DFT results

1. wurtzite BeO (P6$_3$mc, No. 186), V$_{\mathrm{O}}$ center, overall spin moment 1 μB when the defect charge is +1, 0 μB when it is 0: HISS mass-weighted atomic displacement between the relaxed +1 and 0 charge states 1.46 amu^½ Å, largest atomic displacement between the +1 and 0 charge states 0.28 Å
2. hydroxylated ($\bar{1}$11) surface of monoclinic HfO$_2$ with 2.3 terminal OH/nm² and 2.3 bridging OH/nm², band of the antisymmetric Hf-O stretch of O bonded to three Hf and Ru (the higher in wavenumber of 2 such; one mode per cell) at the reacting site after the step O-H* + RuCp2 → O-Ru(C5H5)* + CpH, 1.3 nm² per periodic cell: GGA-PBEsol (remark: not checked against measurements; the product may have lower forms; less sure, as it couples to atoms that were held) infrared intensity per cell for polarization perpendicular to the surface 18 km/mol